Computed values

Q: What does rev-vdW-DF2 give for ZrTiSe2Te2 in P2/m?
A: The DOS near EF (about ±0.2 eV) is 0.299 states/eV per atom.

Q: What does LDA (VWN) give for Co2PtNi in I4/mmm ((100) biaxial strain, ε = -1%)?
A: The theoretical bandgap energy is 0.00 eV.

Task: estimate the r2SCAN meta-GGA result for CsNdO2 in R-3m (under 4 GPa pressure).
Answer: total magnetic moment per atom 0.75 μ_B/atom

Task: estimate the SCAN+rVV10 result for PdCuAl2 in P4/mmm.
Answer: DOS near EF (about ±0.2 eV) 0.191 states/eV per atom and average vF 11.84 10⁵ m/s